Computed values

With HSE06, we obtain for a neutral Sn vacancy (10-fold site) in Sr3In8Sn3 in C2/m (28-atom cell) a density of states within about 0.4 eV of the Fermi level of 0.347 states/eV per atom.
With r2SCAN+SOC, we obtain for Pd8SbSe2 in C2/m a density of states within about 0.4 eV of the Fermi level of 0.509 states/eV per atom.
Calculations on neutral antisite tin on the calcium sublattice (site 2 of 2) in Ca3LaSn12 in P4/mmm (32-atom cell) with vdW-DF2 yield a density of states within about 0.4 eV of the Fermi level of 0.478 states/eV per atom.
Calculations on Zr2IrNiGe4 in Pm with vdW-DF2 yield a density of states within about 0.4 eV of the Fermi level of 0.420 states/eV per atom.